First-principles data

Calculations on Cs2LiIrBr6 (P-3m1) with PET-OMAD-S (machine-learned potential) yield a stiffness matrix element C44 of 1.98 GPa and a Voigt-Reuss-Hill Poisson ratio ν_VRH of 0.293.
With PET-OMat-S (machine-learned potential), we obtain for Nb₄Co₆GaGe (P-6m2) a stiffness matrix element C44 of 67.09 GPa, a maximum zone-centre vibrational frequency of the computational cell of 360.3 cm⁻¹, a Voigt-Reuss-Hill Poisson ratio ν_VRH of 0.298, a polycrystalline P-wave velocity of 5.832 km/s, a shear sound speed (polycrystalline) of 3.126 km/s and a θD from elastic constants of 438.6 K.
With PET-OMat-S (machine-learned potential), we obtain for Zr2Co2Sn (P4/mbm) a stiffness matrix element C44 of 64.16 GPa, a Voigt-Reuss-Hill Poisson ratio ν_VRH of 0.316, a polycrystalline P-wave velocity of 5.022 km/s, a shear sound speed (polycrystalline) of 2.607 km/s and a θD from elastic constants of 337.3 K.
Calculations on RhPtNi₂ (I-4m2) with MACE-MPA-0 (machine-learned potential) yield a stiffness matrix element C44 of 112.9 GPa, a Voigt-Reuss-Hill Poisson ratio ν_VRH of 0.323, a polycrystalline P-wave velocity of 5.166 km/s, a shear sound speed (polycrystalline) of 2.642 km/s and a θD from elastic constants of 373.4 K.
With MACE-MPA-0 (machine-learned potential), we obtain for Cr2HfZrN4 (R3m) a stiffness matrix element C44 of 117.3 GPa and a Voigt-Reuss-Hill Poisson ratio ν_VRH of 0.294.
With PET-OMat-S (machine-learned potential), we obtain for TiCoAgAl (P4mm) a stiffness matrix element C44 of 70.37 GPa, a Voigt-Reuss-Hill Poisson ratio ν_VRH of 0.309, a polycrystalline P-wave velocity of 5.323 km/s, a shear sound speed (polycrystalline) of 2.797 km/s and a θD from elastic constants of 380.7 K.
Calculations on Cr2GaN (R3m) with PET-OMat-S (machine-learned potential) yield a stiffness matrix element C44 of 96.22 GPa, a Voigt-Reuss-Hill Poisson ratio ν_VRH of 0.277, a polycrystalline P-wave velocity of 6.085 km/s, a shear sound speed (polycrystalline) of 3.382 km/s and a θD from elastic constants of 500.6 K.
With EAM (force field), we obtain for Fe₄Co₃ (I4/mmm) a stiffness matrix element C44 of 127.5 GPa, a Voigt-Reuss-Hill Poisson ratio ν_VRH of 0.331, a polycrystalline P-wave velocity of 5.789 km/s, a shear sound speed (polycrystalline) of 2.907 km/s and a θD from elastic constants of 431.1 K.
Calculations on tetragonal scheelite bismuth orthovanadate (I4₁/a) with PBEsol yield a stiffness matrix element C44 of 46.51 GPa, a Voigt-Reuss-Hill Poisson ratio ν_VRH of 0.342, a polycrystalline P-wave velocity of 5.336 km/s, a shear sound speed (polycrystalline) of 2.613 km/s and a θD from elastic constants of 375.7 K.
Calculations on NaLi₂AcP₂ (P-3m1) with PET-OMat-S (machine-learned potential) yield a stiffness matrix element C44 of 43.94 GPa and a Voigt-Reuss-Hill Poisson ratio ν_VRH of 0.176.
Calculations on Ga₂SiS (I-42d) with PET-OMat-S (machine-learned potential) yield a stiffness matrix element C44 of 47.73 GPa, a Voigt-Reuss-Hill Poisson ratio ν_VRH of 0.239, a polycrystalline P-wave velocity of 5.441 km/s, a shear sound speed (polycrystalline) of 3.185 km/s and a θD from elastic constants of 373.6 K.
With EAM (force field), we obtain for PtCu₂Al (I-4m2) a stiffness matrix element C44 of 60.87 GPa, a Voigt-Reuss-Hill Poisson ratio ν_VRH of 0.370, a polycrystalline P-wave velocity of 3.999 km/s, a shear sound speed (polycrystalline) of 1.816 km/s and a θD from elastic constants of 258.2 K.
With MACE-MPA-0 (machine-learned potential), we obtain for Zr2C (P-3m1) a stiffness matrix element C44 of 42.36 GPa, a Voigt-Reuss-Hill Poisson ratio ν_VRH of 0.278, a polycrystalline P-wave velocity of 5.547 km/s, a shear sound speed (polycrystalline) of 3.074 km/s and a θD from elastic constants of 394.4 K.
Calculations on FeNi₅ (P4/mmm) with PET-OMat-S (machine-learned potential) yield a stiffness matrix element C44 of 123.3 GPa, a Voigt-Reuss-Hill Poisson ratio ν_VRH of 0.292, a polycrystalline P-wave velocity of 5.840 km/s, a shear sound speed (polycrystalline) of 3.163 km/s and a θD from elastic constants of 473.9 K.
With EAM (force field), we obtain for Au5Cu4 (I4/mmm) (remark: doubtful: it relaxed to a cell whose proportions differ from the given one's by over 8%) a stiffness matrix element C44 of 56.84 GPa, a Voigt-Reuss-Hill Poisson ratio ν_VRH of 0.388, a polycrystalline P-wave velocity of 3.493 km/s, a shear sound speed (polycrystalline) of 1.496 km/s and a θD from elastic constants of 204.9 K.
Calculations on Sc₂IrO₆ (P4₂/mnm) with MACE-MPA-0 (machine-learned potential) yield a stiffness matrix element C44 of 58.03 GPa and a Voigt-Reuss-Hill Poisson ratio ν_VRH of 0.346.
Calculations on Ti4MnRh3 (P4/mmm) with PET-OMat-S (machine-learned potential) yield a stiffness matrix element C44 of 59.85 GPa, a Voigt-Reuss-Hill Poisson ratio ν_VRH of 0.363, a polycrystalline P-wave velocity of 5.673 km/s, a shear sound speed (polycrystalline) of 2.632 km/s and a θD from elastic constants of 362.1 K.
Calculations on Ru₂PtNiAl₄ (P4/mmm) with PET-OMat-S (machine-learned potential) yield a stiffness matrix element C44 of 99.35 GPa, a Voigt-Reuss-Hill Poisson ratio ν_VRH of 0.278, a polycrystalline P-wave velocity of 5.930 km/s, a shear sound speed (polycrystalline) of 3.286 km/s and a θD from elastic constants of 458.5 K.
Calculations on Na₂TlNbO₄ (I-42m) with MACE-MPA-0 (machine-learned potential) (remark: doubtful: it relaxed to a cell whose proportions differ from the given one's by over 8%) yield a stiffness matrix element C44 of 6.65 GPa, a Voigt-Reuss-Hill Poisson ratio ν_VRH of 0.394, a polycrystalline P-wave velocity of 2.714 km/s, a shear sound speed (polycrystalline) of 1.135 km/s and a θD from elastic constants of 145.9 K.
Calculations on Rb₂NaAs (P6₃/mmc) with MACE-MPA-0 (machine-learned potential) yield a stiffness matrix element C44 of 8.29 GPa, a Voigt-Reuss-Hill Poisson ratio ν_VRH of 0.239, a polycrystalline P-wave velocity of 2.656 km/s, a shear sound speed (polycrystalline) of 1.556 km/s and a θD from elastic constants of 153.7 K.
Calculations on Pd₂Ni (I4/mmm) with MACE-MPA-0 (machine-learned potential) yield a stiffness matrix element C44 of 98.88 GPa, a Voigt-Reuss-Hill Poisson ratio ν_VRH of 0.329, a polycrystalline P-wave velocity of 4.878 km/s, a shear sound speed (polycrystalline) of 2.464 km/s and a θD from elastic constants of 341.2 K.
Calculations on chalcopyrite MgSnAs2 (I-42d) with r2SCAN yield a stiffness matrix element C44 of 35.36 GPa, a Voigt-Reuss-Hill Poisson ratio ν_VRH of 0.297, a polycrystalline P-wave velocity of 4.457 km/s, a shear sound speed (polycrystalline) of 2.394 km/s and a θD from elastic constants of 263.3 K.
Calculations on Rh₅CoAl₄ (P4/mmm) with PET-OMat-S (machine-learned potential) yield a stiffness matrix element C44 of 115.9 GPa, a Voigt-Reuss-Hill Poisson ratio ν_VRH of 0.291, a polycrystalline P-wave velocity of 6.173 km/s, a shear sound speed (polycrystalline) of 3.350 km/s and a θD from elastic constants of 468.4 K.
Calculations on Sc2InGaO6 (R-3) with PBEsol yield a stiffness matrix element C44 of 53.01 GPa, a maximum zone-centre vibrational frequency of the computational cell of 615.3 cm⁻¹, a mixing energy relative to ScInO₃ and ScGaO₃ in the R-3 structure of 2.948 meV atom⁻¹, a Voigt-Reuss-Hill Poisson ratio ν_VRH of 0.301, a polycrystalline P-wave velocity of 6.795 km/s and a shear sound speed (polycrystalline) of 3.625 km/s.